formula  space group  system  method  remark  result
TiN (100), bare  -  MoO2Cl2 adsorbed on a full inhibitor layer of pyrrole (bound by pyrrole → C4H4N* + ½ H2; 3.9 per nm²), 1.78 nm² cell  transition-state theory on optB88-vdW//r2SCAN+rVV10  not checked against measurements; the inhibitors move aside, over an unknown barrier; with estimated vibrations  activation energy for molecular desorption from the Arrhenius equation at 400 °C 1.90 eV; base-10 logarithm of the rate constant for desorption of the intact molecule in s⁻¹ at 250 °C 0.8; base-10 logarithm of the rate constant for desorption of the intact molecule in s⁻¹ at 400 °C 4.9; base-10 logarithm of the rate constant for desorption of the intact molecule in s⁻¹ at 550 °C 7.5
an O vacancy in amorphous InGaZnO4 (cooled at 3 K/ps)  -  168-atom sample no. 3  HSE06 (relaxed in HSE06) + transition-state theory with r2SCAN prefactors  a learned potential made the glass; not checked against measurements  activation energy of diffusion for the defect in the +2 charge state, 100–400 °C 1.31 eV; log10 of the Arrhenius prefactor of the diffusivity in cm²/s for charge +2 between 100 and 400 °C -1.2
HfZrO₄ (hafnium zirconate)  Cmmm, #65  Pᵢ center  HSE06  a lower state may be missing; a charge may not be stable; this method missed its lab check on levels  ZPL energy for hole capture by the -4 charge state 4.80 eV; E_rel (h⁺ capture at q = -4) 0.65 eV; avg. phonon energy (h⁺ capture at q = -4) 64 meV; lower-bound estimate of the Huang–Rhys parameter S for hole trapping in charge state -4 10.2; crossing-point barrier for nonradiative multiphonon hole capture by the center in charge state -4 6.66 eV; vertical emission energy for radiative hole capture by the -4 state 4.15 eV
amorphous SiO₂ surface at a coverage of 4.1 Si-CH₃ groups per nm²  -  C atom (in a molecule with no bond to the surface; bonded to 3 H and N; one of 6 alike) of intact adsorbed ZrCp(NMe2)3, coverage 0.69 per nm²  r2SCAN on r2SCAN+rVV10 geometries  one small patch, and a learned potential made the glass  ground-state partial charge on C from Bader analysis 0.33 e; final-state partial charge on C from Bader analysis, including the charge of the core hole -0.76 e; change in adsorbate Bader electron population from the ground state to the core-hole state (overestimates electron transfer) 0.04; range of initial-state C 1s core-level shifts among like atoms (max − min) 0.19 eV
Al₃Sc (scandium trialuminide)  Pm-3m, #221  freestanding 0.24 nm (111) film, 1 atomic layer, 300 K, current along [10-1]  RPBE on rescaled r2SCAN geometries  not checked against measurements  width-normalised Sharvin conductance GSh/W 2.47 G₀/nm; Sharvin conductance per unit cross section GSh/A 0.801 ×10¹⁵ S/m²; conductance per unit cross section relative to bulk in the ballistic limit 1.43; σ/σ_bulk in the constant relaxation time approximation with τ = τ_bulk 0.930
gas-phase reaction Al(NHMe)3 → Al(NHMe)2 + NHMe  -  -  a collision-limit estimate on PBE0-D3(BJ)  not checked against measurements  log10 of the upper-bound first-order rate constant (s⁻¹) in the high-pressure limit at 200 °C -23.4; log10 of the upper-bound first-order rate constant (s⁻¹) in the high-pressure limit at 300 °C -15.9; log10 of the upper-bound first-order rate constant (s⁻¹) in the high-pressure limit at 400 °C -10.7
Co₃B (tricobalt boride)  Pnma, #62  -  rev-vdW-DF2  -  minimum B-B distance 3.044 Å; minimum B-Co distance 2.013 Å; minimum Co-Co distance 2.420 Å
HfSiO₄ (hafnium(IV) silicate)  I4₁/amd, #141  Nb_Hf center  G₀W₀@r2SCAN + r2SCAN relaxation energies  less sure for a partly filled d or f shell; the host's gap may be too narrow; not converged with the cell's size; not checked against measurements  (+1/0) donor level above the valence band 4.15 eV
Pd₅CdP  P4/mmm, #123  r2SCAN structure  HSE06  -  ρλ along the a axis at constant λ 18.0 ×10⁻¹⁶ Ω m²; product of bulk resistivity and electron mean free path for current along c, with constant mean free path 14.1 ×10⁻¹⁶ Ω m²; ρλ (constant λ, from direction-averaged σ) 16.5 ×10⁻¹⁶ Ω m²
c-C5H6 adsorbate on the (111) facet of Rh  -  -  detailed balance with unit sticking on RPBE//rev-vdW-DF2  the same calculation in rev-vdW-DF2 missed its lab check on binding energies  log10 k_des(200 °C) in s⁻¹ 9.9; log10 k_des(300 °C) in s⁻¹ 11.3; log10 k_des(400 °C) in s⁻¹ 12.2
a free-standing (101) film of 2 cation layers cut from polar orthorhombic (Pmn21) HfO2  -  indexed on a 3.4 × 5.1 × 3.8 Å cell, bare, faces named by its polarization as cut  HSE06 on r2SCAN+rVV10 geometries  not checked against measurements; the film left that phase as it relaxed, and what it became depends on the search  surface excess energy per unit area relative to the parent crystal, averaged over both sides 1.169 J/m2; relative energy with the bulk monoclinic (P21/c) phase set to zero 1088.9 meV per cation; vacuum-level shift on going from the negatively to the positively polarised face 0.00 eV
aqueous-phase [CoF(OH)(H₂O)₄]+  -  octahedral, singlet  ωB97M-V/SMD//B3LYP-D4 with no outer waters  -  Wiberg bond order of the Co–F bond 0.43; WBI of the Co–O(hydroxide) bond 0.60; smallest Wiberg bond order among the Co–OH2 bonds 0.23; largest Wiberg index between cobalt and any aqua ligand 0.33
In at the Cu(111)/TiN(111) coincidence interface with Ti-terminated TiN  -  one solute atom per 0.66 nm², matched at 4:3 surface cells, rotated by 30°, TiN strained by -2.4% and -2.4%  r2SCAN  not checked against measurements; an idealized interface, with no sites tried inside the TiN; the conductor would break within itself first  free-surface segregation energy of a substitutional solute in bulk copper, segregated to the TiN fracture surface (negative if bound) -0.93 eV
amorphous WO₃ surface bearing 4.1 OH groups per square nanometer, a model of the native oxide on W metal  -  reaction [C4H12NSi]H* + MoO2Cl2 → [C4H12NSi]MoO2Cl* + HCl at a full inhibitor layer of bis(dimethylamino)dimethylsilane (bound by SiMe2(NMe2)2 + 2 H* → SiC4H13N* + C2H7N; 2.0 per nm²), 1.46 nm² cell, gas at 10 Pa  transition-state theory on optB88-vdW//r2SCAN+rVV10  not checked against measurements; from a constrained structure, not a true saddle; one patch of a glass that a learned potential made; other bonds change too; the reference layer relaxed to a lower form; with estimated vibrations  Ea(from adsorbed state, 400 °C) in the Arrhenius rate law 0.92 eV; log10 of the first-order rate constant for reaction of the adsorbed species, in s⁻¹, at 400 °C 6.3; log10 of the reaction probability at 400 °C -4.7
an adlayer of atomic Cl on Si-terminated HfSi(210) (axes b < c < a)  -  1.07 nm² cell  r2SCAN+rVV10//rev-vdW-DF2  not checked against measurements; at best metastable in rev-vdW-DF2; may be far too high, as forms that rebuild the surface were set aside  mean energy of formation per adsorbate from Cl₂(g) at 13.1 per nm² -1.51 eV
alpha-elemental tantalum  -  migration of the Al_Ta–v_Ta pair, path: the lowest for long-range travel  PBEsol  a rival form or path lies close; this method missed its lab check  pressure derivative of the migration barrier, dE_m/dP 0.4 Å3; lowest slope of migration energy vs. tensile biaxial strain in the (110) plane among hop orientations -53 meV/%; highest slope of migration energy vs. tensile biaxial strain in the (110) plane among hop orientations 37 meV/%; (∂Em/∂ε)_min over orientations, uniaxial stress along [100], tension positive -6 meV/%; largest (most positive) strain coefficient of the migration energy among orientations, under uniaxial tension along [100] 1 meV/%
hydroxylated monoclinic ZrO2(-111), with 4.5 bridging OH per nm²  -  bis(ethylcyclopentadienyl)ruthenium adsorbed on a full inhibitor layer of butylphosphonic acid (bound by BuPO3H2 + OH* → PC4H10O3* + H2O; 4.5 per nm²), 1.33 nm² cell, gas at 10 Pa  transition-state theory on ωB97M-V//r2SCAN+rVV10  not checked against measurements; the reference layer relaxed to a lower form; with estimated vibrations  log₁₀ of the equilibrium fractional surface coverage of the undissociated molecule at 250 °C, reactions excluded -5.8
otherwise H-covered Si (001)-2×1 surface with +1.5% in-plane lattice strain  -  reaction Cl* + H* → HCl(g) (recombinative desorption) at the two atoms of one dimer (Si-Cl and Si-H), 2.44 nm² cell  r2SCAN+rVV10  this method missed its lab check on barriers; a bare dimer is flat rather than buckled in some state; no saddle was found; on this stretched face a flat dimer may be lower  reaction barrier 3.06 eV
gas-phase dissociative electron attachment e⁻ + Si(OH)2(OEt) → Si(OH)(OEt) + OH⁻  -  -  CCSD(T)//ωB97X-D3(BJ)  not checked against measurements  thermodynamic threshold energy at 0 K 1.60 eV
wurtzite AlN with 16.7% Y on the cation sublattice, the Y atoms occupying only every other basal plane  -  stress-free, Al40Y8N48 cell, single domain  PBEsol  not checked against measurements  elastic constant C11 296 GPa; elastic constant C12 130 GPa; elastic constant C13 116 GPa; elastic constant C33 277 GPa; elastic constant C44 82 GPa
gaseous Sn(hmds)⁻  -  triplet, anion of: (bis(trimethylsilyl)amido)tin  ωB97M-V//ωB97X-D3(BJ)  the singlet is spin-contaminated, so the true gap is probably about twice this  E(singlet) − E(triplet) 0.17 eV
splitting of chemisorbed SiF₂I₂ into adsorbed SiFI₂ and a fluorine adatom on Si-terminated Mo₃Si(110)  -  -  r2SCAN+rVV10//rev-vdW-DF2  the same calculation in rev-vdW-DF2 missed its lab check  activation energy (Ea) relative to the adsorbed reactant state 1.52 eV; apparent activation barrier, referenced to the gas-phase reactant -0.14 eV
wurtzite AlN containing 8.33 at.% boron relative to total cations  -  stress-free, one quasi-random Al44B4N48 cell, single domain  r2SCAN+rVV10  not checked against measurements  piezoelectric tensor element e33 1.39 C m⁻²; piezoelectric tensor element e31 -0.54 C m⁻²; piezoelectric tensor element e15 -0.24 C m⁻²; effective piezoelectric stress coefficient e31,f of a clamped film -0.93 C m⁻²
ZnTe (zinc telluride)  F-43m, #216  substitutional Cl solute on the Te site at a coherent (111) twin boundary, a rotation twin, charge +1  HSE06 on r2SCAN geometries  not checked against measurements  dopant segregation energy at the site closest to the fault plane, taken from the side of the polar fault with the lower dopant energy, negative values meaning segregation is favored -0.011 eV